Crystal  Space group  Theory  ΔE$_{f}$ [eV atom⁻¹]  measured
MgIrPdGa  F$\bar{4}$3m, #216  r²SCAN  -0.60  -
ordered In$_{0.5}$Al$_{0.5}$S  C2/c, #15  r2SCAN+rVV10  -0.95  -
FeV$_{2}$O$_{6}$  P4$_{2}$nm, #102  r2SCAN+U  -2.14  FeV2O6 (phase not stated): formation enthalpy = -1899 kJ/mol, or -2.187 eV/atom (298 K)
ErIrGe  Pnma, #62  r²SCAN  -1.05  -
AcGeIrO6  P-31c  r²SCAN  -2.02  -
ZrTi$_{4}$Ru  C2/m, #12  r²SCAN  -0.26  -
Nb3GaN  Cmcm  r²SCAN  -0.81  -
K2MgSiSe4  I-42m  r2SCAN+rVV10  -1.22  -
Zr$_{2}$Mo  C2/m, #12  r²SCAN  0.04  -
Pd$_{3}$Au$_{4}$Zn$_{2}$  C2/m, #12  r²SCAN  -0.22  -
Ca2MgIn  Cmcm  r²SCAN  -0.38  -
Ni$_{2}$InP  Pmmn, #59  r²SCAN  -0.42  -